compound & theory & remark & result \\
\hline
Ge/AlxGa1−xAs (x = 0.0625) heterojunction, strained to Zn0.625Mg0.375Se (110) & HSE06 + SOC & this method failed a lab check: barrier for electrons & CBO (Al0.0625Ga0.9375As − Ge) 0.049 eV \\
Al0.3125Ga0.6875N/In0.125Ga0.875N on GaN(0001) & HSE06 + SOC & - & CBO (In0.125Ga0.875N − Al0.3125Ga0.6875N) -0.711 eV; calculated band gap Eg of Al0.3125Ga0.6875N 3.795 eV; calculated band gap Eg of In0.125Ga0.875N 2.746 eV \\
AlP/AlAs1−xPx (x = 0.4375) heterojunction, strained to AlP (001) & HSE06 + SOC & - & CBO (AlAs0.5625P0.4375 − AlP) 0.053 eV; VBO (AlP − AlAs0.5625P0.4375) -0.450 eV; calculated band gap Eg of AlP 2.250 eV; calculated band gap Eg of AlAs0.5625P0.4375 1.853 eV \\
Al0.75Ga0.25P/In0.25Ga0.75P on In0.25Ga0.75P(001) & HSE06 + SOC & - & CBO (In0.25Ga0.75P − Al0.75Ga0.25P) 0.501 eV; VBO (Al0.75Ga0.25P − In0.25Ga0.75P) -0.378 eV; calculated band gap Eg of Al0.75Ga0.25P 2.058 eV; calculated band gap Eg of In0.25Ga0.75P 2.181 eV \\